1. second transition state in the aqueous cleavage of the Hf-O bond of Hf(OH)3-OY(OH)2(H2O) (a cluster model of doped or mixed HfO2) by HF with H3O⁺, 3 further explicit waters, etchant at 1 mol/L, its parts already together, a path on which the metal first binds the new group; at this point: H transfer: ωB97M-V/SMD//B3LYP-D4 Wiberg index of the scissile Hf–O bond to the leaving group 0.30, IAO partial charge of the central Hf 1.76 e, leaving-oxygen IAO charge -0.71 e